Calculated properties

According to DFT (r2SCAN), F at the O position (F_O) in wurtzite beryllium oxide (charge +1) has an on-site force constant of F along the softest direction of 8.2 eV/Å², a F self-force constant in the principal direction of intermediate stiffness of 8.5 eV/Å² and an on-site IFC of F (stiffest axis) of 8.5 eV/Å².

At the hybrid DFT (HSE06) level, F at the N position (F_N) in c-boron nitride (neutral) (remark: from a small supercell, whose images affect the defect strongly; rough, as a distortion around the defect is nearly unstable) shows an on-site force constant of F along the softest direction of 4.3 eV/Å², a F self-force constant in the principal direction of intermediate stiffness of 4.3 eV/Å² and an on-site IFC of F (stiffest axis) of 7.8 eV/Å².